Task: estimate the r²SCAN result for Ru_V in AlVO4 (F-43m) (1 of 4 replaced).
Answer: M_tot per cell 1 Bohr magnetons and max. atomic spin moment ms 0.498 Bohr magnetons

Q: What does r²SCAN give for Rh_Co in MgLa2CoO6 (R-3) (1 of 4 replaced)?
A: The M_tot per cell is 4 Bohr magnetons and the max. atomic spin moment ms is 0.782 Bohr magnetons.

Task: estimate the GGA-PBEsol result for Mn_Ti in ilmenite NiTiO3 (12.5% Mn doping) (remark: not the ground state).
Answer: M_tot per cell 19 Bohr magnetons and max. atomic spin moment ms 2.581 Bohr magnetons

Q: What does GGA-PBEsol give for neutral Mn_Sr in Sr2MnS2F2 (P-4m2) (supercell of 28 atoms)?
A: The M_tot per cell is 5 Bohr magnetons and the max. atomic spin moment ms is 4.339 Bohr magnetons.